According to DFT-r2SCAN, dithorium trisulfide (Pnma) has a computed energy band gap of 0.00 eV.
According to DFT-r2SCAN, Ta3Al (Pm-3n) has a crystallographic density Dx of 13.64 g cm⁻³, an energy relative to the most stable decomposition products of 75 meV/atom, a cohesive energy (E_coh) of 6.98 eV atom⁻¹ and a density of states at the Fermi level of 1.34 per eV per atom.
At the DFT-HSE06 level, caesium peroxide (Immm) shows a computed energy band gap of 3.14 eV.
At the DFT-HSE06 level, AgCuSnTe4Zn (I-4) shows a computed smallest direct band-gap energy Eg,dir of 0.50 eV, a computed Eg (with SOC) of 0.26 eV, a crystallographic density Dx of 5.87 g cm⁻³ and an energy relative to the most stable decomposition products of 5 meV/atom.
At the DFT-r2SCAN level, the (117) surface of TcFe8 (Fmmm) shows an E_surf of 2.55 J m⁻².
According to DFT-r2SCAN, the α-lithium metagallate (11-20) surface has an adsorption energy of the undissociated H2 molecule with the r²SCAN meta-GGA of -0.17 eV.
At the DFT-HSE06 level, chalcopyrite MgP2Sn shows a computed energy band gap of 2.13 eV.
At the DFT-r2SCAN level, the (100) surface of PtAsS (P213) shows an energy of hydrogen adsorption with the regularized-restored SCAN (r²SCAN) functional of -0.312 eV, a CO adsorption energy (r2SCAN) of -0.34 eV and a difference in adsorption energy (H minus CO) at the r2SCAN level of 0.02 eV.
According to r²SCAN+rVV10, AgInMgSe3 (Cm) has an E_form of the lowest-energy stoichiometric antisite pair of 0.15 eV.
According to DFT-HSE06, Be2Te3Zn (Imm2) has a computed smallest direct band-gap energy Eg,dir of 2.94 eV.
According to DFT-r2SCAN, TiV2C (Cmcm) has a net magnetic moment μ of 0.00 Bohr magnetons per atom.
At the GW (G0W0@r²SCAN) level, CaGeSe2 (Pm) (start: r²SCAN) shows a computed energy band gap of 1.25 eV.
According to r²SCAN+U, Fe3NbNi2O24P6 (R3) (remark: the magnetic order is undecided) has a largest local moment of 4.02 Bohr magnetons, a volume magnetization μ0M of 0.03 T and a magnetic energy difference ΔE = E_other − EFM (lowest-energy other order) of -10 meV per magnetic atom.
At the DFT-HSE06 level, β-Ca2SiO4 (P21/c) shows a computed energy band gap of 6.64 eV.
According to r²SCAN+rVV10, cubic perovskite potassium bismuthate (Pm-3m) has a net magnetic moment μ of 0.00 Bohr magnetons per atom.
At the r²SCAN+rVV10 level, a neutral V_Te center in AlCdSbTe (Pmn2_1) (Te-rich regime) shows a defect formation enthalpy ΔHf of 2.87 eV.
According to DFT-r2SCAN, the hexagonal GaMnPt (10-12) surface has an electron work function of 4.52 eV.
At the DFT-PBEsol level, FeN12Zr23 (Pmm2) shows a mean atomic volume of 15.5 Å³/atom.
At the DFT-r2SCAN level, CuPdS2 (Pmna) shows a G of 15 GPa and a Young's modulus of 42 GPa.
According to r²SCAN+U+rVV10, NiSn(BO3)2 (R-3) (remark: the magnetic order is undecided) has a net magnetic moment μ of 0.20 Bohr magnetons per atom.
At the DFT-HSE06 level, GaMo4Se8 (F-43m) shows a computed smallest direct band-gap energy Eg,dir of 0.90 eV.
Experimentally, PbSeO3 (P21/m) has a formation enthalpy of -537.6 kJ/mol (monoclinic, 298 K). At the optB86b-vdW level, molybdomenite (lead(II) selenite) shows an E_form of -1.13 eV atom⁻¹.
At the r²SCAN, against HSE06's band edges level, interstitial P in rock-salt CaO (Fm-3m) shows a donor ionization energy ΔED from the conduction band edge of 2.52 eV, an acceptor energy level EA measured from the top of the valence band of 2.80 eV and an ionization energy of the deepest defect level, measured from the nearer band edge of 2.52 eV.
According to DFT-r2SCAN, the RbSe3Tl (1 1 1) surface (Cmc2_1) has an E_surf of 0.19 J m⁻².
At the DFT-HSE06 level, Bi2S2Se (R-3m) shows a computed energy band gap of 1.41 eV.
According to DFT-r2SCAN, the CdMgTe2 (10-14) surface (R3m) has an E_surf of 0.44 J m⁻².
According to the study of a defect in HSE06 (with r²SCAN+rVV10's lattice and size correction), an In_Mg center in Mg3Se2Te (Cc) has a defect acceptor charge transition level (CTL) relative to EV from the HSE06 hybrid functional of 2.74 eV, a deepest defect energy level above the VBM or below the CBM, whichever is closer (DFT-HSE06) of 0.68 eV and an indium donor binding energy below the conduction band edge with the HSE06 hybrid functional of 0.68 eV.
At the DFT-r2SCAN level, CdZn2Se3 (Cc) shows a G of 24 GPa and a Young's modulus of 63 GPa.
At the DFT-r2SCAN level, CuCdGaS3 (C2221) shows an E_form of -0.72 eV atom⁻¹.
At the DFT-r2SCAN level, Sr2Rh3P3 (Immm) shows a computed energy band gap of 0.00 eV.
According to DFT-r2SCAN, BeO2Zn (I-42d) has a hole polaron level above the VBM of 0.95 eV and a hole self-trapping energy of 0.22 eV.
Experiment gives Ce2O3 (P-3m1) a density of 6.89 g/cm³. According to DFT-r2SCAN, dicerium trioxide (P-3m1) has a crystallographic density Dx of 6.92 g cm⁻³ and a cohesive energy (E_coh) of 6.92 eV atom⁻¹.